Calculated properties

We ran r2SCAN+rVV10 on a self-trapped electron polaron in WOBr4 [I4] (remark: no self-trapped carrier was found) and found that its self-trapping energy is 0.00 eV.